First-principles data

Formula  Space group  Case  Theory  Remark  Result
α-cristobalite SiO2(101) with 4.9 single silanols per nm²  -  band of the bend of OH bonded to Hf and Si (mixed with the Si-O stretch of OH bonded to Si; bend of OH bonded to Si; the higher in wavenumber of 2 such; 2 modes per cell) at the reacting site before the step Hf-O-H* + HfCl4 → Hf-O-HfCl3* + HCl (earlier: HfCl4 binds at O-H and loses Cl as HCl, then H2O replaces the grafted group's Cl with OH, releasing HCl (three times)), 1.6 nm² cell  rev-vdW-DF2  not checked against measurements  infrared intensity (per cell, field normal to the surface) 27 km/mol
the reaction cyclo[C(CH3)(SiI2)CHCHCHCH]* → (MeCp)* + SiI2* on Si-terminated ZrSi2(021) (axes c < a < b)  -  -  harmonic transition-state theory on optB88-vdW//rev-vdW-DF2  the same calculation in rev-vdW-DF2 missed its lab check on barriers  log10 of the forward rate constant in s⁻¹ (200 °C) 11.8; log10 of the forward rate constant in s⁻¹ (300 °C) 12.3; log10 of the forward rate constant in s⁻¹ (400 °C) 12.6; log10 of the backward rate constant in s⁻¹ (300 °C, per site at unit coverages) 4.2
adsorbate-free β-Mo2N(001)  -  etch step *NH2 + *NH → *N + NH3(g) (NH3 forming from NH2 and a neighbouring NH; once the site has reacted with 3 HCl), simulation cell with a 1.44 nm² cross-section parallel to the surface  r²SCAN+rVV10  not checked against measurements; r2SCAN+rVV10's magnetism here may be an artefact; the initial surface may have a lower form; the surface is metastable, as it has a lower form  reaction energy (to the separated products) 1.73 eV
O-precovered Ru(0001) (0.25 ML, hcp sites, 2×2)  -  C atom (bonded to 2 H, N and C; C-N 1.49 Å, C-C 1.52 Å; one of 2 alike) of intact adsorbed SiH2(NEt2)2, 0.57 nm⁻² coverage  r²SCAN on r²SCAN+rVV10 geometries  partly dissociated, with a bond stretched by over 18%; at best metastable, as a reacted form is lower; a bond of the surface opens  Bader charge of C (ground state) 0.30 e; Bader charge of C (with the core hole, counting its charge) -0.76 e; adsorbate's gain of Bader electrons with the core hole (which overstates the charge transfer) 0.52; range of the initial-state C 1s shifts over the like atoms (highest less lowest) 0.18 eV
intermediate of the gas-phase ligand exchange Ru(Me-amd)2(CO)2 + AlCl3 → Ru(Me-amd)Cl(CO)2 + Al(Me-amd)Cl2  -  singlet, with both the old and the new bonds; Me-amd: N,N'-dimethylacetamidinate  ωB97X-D3(BJ)  -  entropy at 298 K and 1 bar relative to the separated reactants -211.0 J/(mol K); total Hirshfeld charge on the first reactant's atoms 0.25 e
ordered Hf0.5Zr0.5O2  Pc  La–H complex (La(Hf)–H(i)), polar orthorhombic phase, Hf and Zr in alternate (001) planes, charge -2, C1 symmetry, local vibrational mode: the 3rd highest of 3  r2SCAN  -  harmonic wavenumber 1139 cm-1; harmonic wavenumber (D in place of the defect's H) 846 cm-1; harmonic wavenumber (¹⁸O in place of ¹⁶O at an O 2.22 Å from the defect's H) 1137 cm-1
bare In0.5Ga0.5As(110)  -  etch step *Ga + *AsH2 + HBr(g) → *Ga-Br + AsH3(g) (HBr turning AsH2 into AsH3, with its Br going to Ga; once the site has reacted with 2 HBr), 1.46 nm² cell  r²SCAN+rVV10  the alloy is an ordered stand-in; so low a frequency is only rough  lower bound on the transition state's imaginary frequency 196 cm-1
amorphous ternary oxide containing indium and zinc in a mole ratio of 2 to 1  -  Zn atom (bonded to 4 O at 1.93 to 2.04 Å), no defects, quench #8  LAK on r²SCAN geometries  such values missed their lab check; a learned potential made the glass  quadrupole coupling C_Q of ⁶⁷Zn 33.3 MHz
sinoite (disilicon dinitride oxide)  -  C-on-N substitution (C(N)), spin state with total moment 0 μB for defect charge +1 and 1 μB for defect charge 0  HISS  this method missed its lab check  transition level above valence band (+1/0) 0.41 eV; transition level below conduction band (+1/0) 7.02 eV
MgZnO2 (Pmc21) with Ge on 3.12% of the Mg sites (6.6×10²⁰ cm⁻³)  -  ordered alloy, periodic array of neutral dopants, at the undoped r2SCAN lattice  r2SCAN  not checked against measurements  mean linear lattice strain if the cell were freed 0.111 %; lattice strain along a if the cell were freed -0.082 %; lattice strain along b if the cell were freed -0.068 %; lattice strain along c if the cell were freed 0.484 %; linear lattice strain per dopant density 1.68 Å³; calculated change in the band gap from the dopants' lattice strain alone -0.018 eV
single adatom of P on a one-layer-thick WSe2 sheet  -  -  r²SCAN+rVV10  -  distance to the nearest Se atom (at its lowest site) 2.18 Å; height above the clean surface's outermost atom (at its lowest site) 2.12 Å; Bader charge (at its lowest site) 0.02 e; magnitude of its Hirshfeld spin moment (at its lowest site) 0.80 μB
fivefold site on the (01-12) surface of GaF3  -  ligand transfer F* + AlH(CH3)2 → H* + AlF(CH3)2, which hands H to a top Ga atom (originally bonded to 5 F), simulation cell with a 2.01 nm² cross-section parallel to the surface  ωB97M-V//r²SCAN+rVV10  r2SCAN+rVV10 missed its lab check on barriers; a barrierless path may exist; a higher saddle may lie on the way; a lower path may exist; the saddle covers only a later part of the step; the saddle may be that of another motion  activation barrier (from the start of the path) 0.01 eV; transition-state energy (relative to the separated reactants) -2.78 eV; overall barrier (largest rise from any state to a later one, desorption included) 2.62 eV
Ir_Ti in the outermost atomic layer of Ti(0001)  -  -  rev-vdW-DF2  magnetic, but relaxed without spin  height of Ir above the clean surface's top atoms -0.36 Å; displacement of Ir from the lattice site 0.60 Å; distance from Ir to the nearest Ti 2.51 Å; Bader charge of Ir -2.12 e; largest displacement of a host atom 0.20 Å
cubic gallium monophosphide  -  P vacancy (V(P)), spin state with total moment 0 μB for defect charge +3 and 1 μB for defect charge +2  HISS  one charge is never the lowest (negative U); such barriers missed their lab check, and real ones can be far lower  classical capture barrier from the configuration-coordinate curves (hole capture at charge +2) 0.00 eV; Marcus capture barrier (hole capture at charge +2) 0.00 eV
monoclinic ZrO2  P21/c  Ta on Zr's site next to interstitial H, charge -1, spin 1/2, about C1 symmetry, nucleus: H with 1 Ta at 1.81 Å and 1 Zr at 2.18 Å, part of the defect, 1.81 Å from the atom with the most spin  r²SCAN on HSE06 geometries  -  isotropic ¹H hyperfine coupling a -23.9 MHz; axial ¹H hyperfine coupling b (A∥ = a + 2b) 6.44 MHz; net spin on the atom (in its Voronoi cell) 0.003 electrons
amorphous Ga2O3  -  Ga atom (neighbours O at 1.86, 1.88, 1.99 and 2.02 Å; nearest metal Ga at 2.67 Å; 5.07 Å from the defect) with the most spin in its sphere at an O vacancy (charge +1; the missing O was bonded to 3 Ga; nearest metals Ga at 1.9 Å, Ga at 2.2 Å, Ga at 3.1 Å, Ga at 3.1 Å and Ga at 3.2 Å)  HSE06 on r²SCAN geometries  a learned potential made the glass; this form is never the stable one in HSE06  net s spin on the atom (in its PAW sphere) 0.052 electrons; net p spin on the atom (in its PAW sphere) 0.065 electrons; net d spin on the atom (in its PAW sphere) 0.020 electrons
reaction Rh(acac)(cod)* → Rh(cyclo[CCH2CH2CHCHCH2CH2CH])(acac)* + H* on Rh(211) precovered with 11.2 B per nm²  -  1.78 nm² cell, acac: acetylacetonate, cod: 1,5-cyclooctadiene  harmonic transition-state theory on RPBE//rev-vdW-DF2  the surface itself rearranges; may be too fast, as any rise to the separated fragments isn't counted; the reactant is unbound in this method, so this means little  log10 of the forward rate constant in s⁻¹ (200 °C) 3.4; log10 of the forward rate constant in s⁻¹ (300 °C) 5.1; log10 of the forward rate constant in s⁻¹ (400 °C) 6.3
interstitial H near the interface of Si3N4 on GaN(1-100)  -  5.8 Å into the GaN from interface 2, bonded to 1 Ga + 1 N at charge +1, bonded to 3 Ga at charge -1  HSE06  one site in one model; a metastable level; the H stays a proton, with its electrons on the stack's own atoms; this method missed its lab check; includes rebonding  vertical level above valence band of GaN (charge -1 to 0) 1.11 eV; relaxation energy after the vertical transition (charge -1 to 0) 0.95 eV; mass-weighted displacement ΔQ between the charge states (0/-1) 6.0 amu^½ Å
a-SiOₓ (x = 1.75, Si40O70 model)  -  one N2 molecule, at one cell's bottleneck, in a ring of 7 Si and 6 O atoms, centred 2.13 Å from the nearest atom of the undisturbed glass, closest contact N to O 2.56 Å  r²SCAN+rVV10  not checked against measurements; the glass is a bond-switching model  barrier to permeation (highest point of the easiest path through the glass, relative to the free gas) 1.17 eV; barrier to diffusion (highest point of the easiest path through the glass, relative to the lowest site) 1.50 eV; zero-point correction to the barrier to permeation 0.06 eV
reaction BH3* + Cl* → BH2* + HCl* on Mo(321) precovered with 7.2 Cl per nm²  -  1.11 nm² of surface per periodic cell  rev-vdW-DF2  not checked against measurements; the layer rearranges into a higher form than its reference, and a lower one may exist  reaction energy (each species adsorbed separately) 1.54 eV
reaction SiH3CH3* → CH3* + SiH3* on Ni/Si-terminated NiSi(111) precovered with 1.9 Me-amd per nm²  -  1.54 nm² cell, Me-amd: N,N'-dimethylacetamidinate  rev-vdW-DF2  this method missed its lab check on clean surfaces' barriers; the layer rearranges into a higher form than its reference, and a lower one may exist; the barrier may be too high, as the path starts above the reactants' lowest state; the search may have missed a lower arrangement of the layer; only an estimate, as no saddle converged  reverse activation barrier from the separately adsorbed products 2.43 eV
grain-boundary diffusion of Co along the Σ11 (332)[1-10] symmetric tilt boundary of fcc Cu  -  -  PBEsol  the same calculation in r2SCAN missed its lab check  activation energy including any defect formation (along [1-10]) 1.38 eV; activation energy including any defect formation (along [11-3]) 1.69 eV; activation energy in the easiest direction minus the bulk's -0.98 eV; activation energy in the easiest direction minus the bulk's, plus the segregation energy -0.98 eV
Ga-doped cubic ZnS (F-43m) with 6.25% of the Zn sites substituted (1.6×10²¹ cm⁻³)  -  neutral dopants in a periodic supercell, undoped r2SCAN lattice parameters, without SOC  r2SCAN  not checked against measurements; a negative gap means that bands overlap; its carriers are neither clearly free nor bound  calculated gap between the doped cell's filled and empty bands (at the sampled k-points) -0.142 eV
amorphous 3:1:2 indium-gallium-zinc oxide  -  O vacancy holding one H (charge 0; with one electron trapped on metals)  r2SCAN  not checked against measurements; a learned potential made the glass; such forms are almost never the stable ones; most sites may ionize in a larger cell  standard deviation of the whole ESR pattern from In, Ga and H hyperfine splittings (mean over 7 sites) 369.2 mT; standard deviation of the whole ESR pattern from In, Ga and H hyperfine splittings (lowest of 7 sites) 64.5 mT; standard deviation of the whole ESR pattern from In, Ga and H hyperfine splittings (highest of 7 sites) 707.9 mT; scatter (1σ) of the standard deviation of the whole ESR pattern from In, Ga and H hyperfine splittings (over 7 sites) 299.1 mT